DFT results

Task: estimate the ωB97X-D3(BJ) result for the product complex of the gas-phase ligand exchange GaF3 + SiH2Cl2 → GaHF2 + SiHCl2F (singlet).
Answer: length of the Ga–F bond that is cleaved in the reaction 2.19 Å, Mayer bond order of the Ga–F bond broken in the reaction 0.19, length of the Si–H bond that is cleaved in the reaction 4.41 Å, Mayer bond order of the Si–H bond broken in the reaction 0.00, Ga-H internuclear distance for the bond formed in going from reactants to products 1.54 Å and Mayer bond order of the new Ga–H bond made by the reaction 0.97

Task: estimate the TASK on r2SCAN geometries result for 3C-SiC (F-43m) with Al on 1.56% of the Si sites (7.6×10²⁰ cm⁻³) (periodic array of neutral dopants, at the undoped r2SCAN lattice, no spin-orbit coupling) (remark: not checked against measurements).
Answer: doping-induced valence band edge shift (aligned at the host cores) 0.069 eV, valence-band-edge spectral weight after doping 91 %, fraction of the valence band edge state on aluminum 1.6 %, energy shift of the bottom of the conduction band on doping, with the cores of the host atoms lined up 0.041 eV, unfolded spectral weight of the conduction band minimum 100 % and Al-projected weight of the conduction-band edge 0.7 %

Task: estimate the harmonic transition-state theory on rev-vdW-DF2 result for cyclo[C(CH2CH3)(O)CHCHCHCH]* → EtCp* + O* on Rh(111) (remark: this method missed its lab check on barriers).
Answer: log10 of the forward rate coefficient in s⁻¹ at 200 °C 8.9, log10 of the forward rate coefficient in s⁻¹ at 300 °C 9.6, log10 of the forward rate coefficient in s⁻¹ at 400 °C 10.1 and log10 of the reverse rate constant in s⁻¹ at 300 °C, per site at unit coverages 0.1

Task: estimate the r2SCAN-D4/SMD//B3LYP-D4 with no outer waters and a literature proton hydration energy result for C8H6O4(aq) ⇌ H⁺(aq) + C8H5O4⁻(aq) (ligand, in any protonation state: phthalate) (remark: the same calculation in ωB97M-V/SMD missed its lab check; the method's mean absolute error on like measurements is 3.4 log units).
Answer: acid ionization constant (pK_a) at 25 °C 4.9